Simulation summary

formula; symmetry; functional; remark; result
Gd12Al20O47S; P1; r2SCAN meta-GGA; -; V/N 11 Å^3/atom
WTe4O5F20; P-1; DD-r2SCANH with spin-orbit coupling; -; lowest direct band-to-band transition energy minus band gap in DD-r2SCANH 0.00 eV
HgRb2O2; I4/mmm; r2SCAN+rVV10; -; "modulus of rigidity (G) 13 GPa; elastic modulus 35 GPa"
Ta2ZrC; Cmmm; r2SCAN+rVV10; -; bulk elastic modulus 192 GPa
In3AsTeSe2; Cm; a fit to the RPA's screening (on r2SCAN's bands); -; screening parameter μ 1.14 Å⁻¹
SnCa6O8; Fm-3m; r2SCANh; -; ΔHf -3.0 eV/atom
scheelite-type hafnium germanate; -; r2SCAN meta-GGA; without LO-TO splitting; highest optical phonon frequency at Γ 800 cm^-1
SnZnAsP (101); I2_12_12_1; r2SCAN meta-GGA; -; γ_surf 0.7 J/m²